formula & symmetry & system & functional & remark & result \\
\hline
RhCo$_{3}$Ni$_{2}$Ga$_{6}$ & I4/mmm & - & optPBE-vdW & - & calculated band gap 0.00 eV \\
Ag$_{3}$Cu$_{3}$P$_{2}$S$_{8}$ & P1 & - & DFT-PBEsol & - & formation energy -0.26 eV per atom \\
TaMnSe$_{5}$ & P2$_{1}$/m & - & rVV10 & not the ground state & density of states within about 0.4 eV of the Fermi level 0.406 states/eV per atom; spin polarisation near the Fermi level 21.78 %; largest spin moment on one atom 3.428 μB \\
NbMo$_{2}$Pt$_{2}$Al$_{6}$ & Cm & - & DFT-HSE06 & doubtful: this method may have relaxed the cell to another structure than the given one & volume 15.3 Å³ per atom \\
Cs$_{2}$KInF$_{4}$ & Cm & - & DFT-HSE06 & - & volume 25.8 Å³ per atom \\
HfS$_{3}$ & Cmcm & - & DFT (LDA) & - & electron effective mass 0.58 electron masses \\
HfNb$_{2}$Si$_{3}$Ge$_{3}$ & C2 & - & DFT-HSE06 & - & calculated band gap 0.00 eV \\
Ge$_{4}$RuP$_{4}$ & P1 & uniaxially strained by -0.75% along [100] & MACE-MPA-0+D3(BJ) (machine-learned potential) & - & volume 17.9 Å³ per atom \\